KCaPt4Si2 in P4/mmm; DFT-r2SCAN; formation enthalpy -0.7 eV/atom
RaThBr6 in R-3; DFT-r2SCAN; formation enthalpy -2.1 eV/atom
Hf2ZrB6 in P6/mmm; DFT-r2SCAN; net magnetic moment μ 0.0 μB/atom
BaPd2As2 in P4/mmm; DFT-r2SCAN; average volume per atom 22 Å^3/atom
Cs2OsO5 in P63/mmc, without spin polarization; DFT-PBE; average volume per atom 23 Å^3/atom
KRh5ZnP2 in P4/mmm; DFT-r2SCAN; mass density 7.40 g/cc; E_coh 4.49 eV/atom; Fermi-level density of states 0.905 per eV per atom
Ag2ZnSe2 in P21; r²SCAN+rVV10; modulus of rigidity 14 GPa; Young's modulus of elasticity 39 GPa
Na2Mn(SO4)F2 in C2/c, element: Na, temperature: 600, vacancies: 2; PET-OMat, by classical dynamics; log₁₀ σ_Na (ionic, 600 K, 2% of Na sites vacant, universal-potential MD, value or upper limit) -0.77 S/cm; Na diffusion activation energy Ea (2% of Na sites vacant, MD with a universal MLIP) 0.24 eV
TlLuTe2 in P63/mmc; r²SCAN+rVV10; net magnetic moment μ 0.0 μB/atom
MnCo3NiAl3 in R-3m; DFT-PBE; formation enthalpy -0.5 eV/atom
NaBaCo2O4 in I-4; r²SCAN+U; average volume per atom 14 Å^3/atom
Hf3Te2S2Br4 in P2/m; r²SCAN+rVV10; average volume per atom 29 Å^3/atom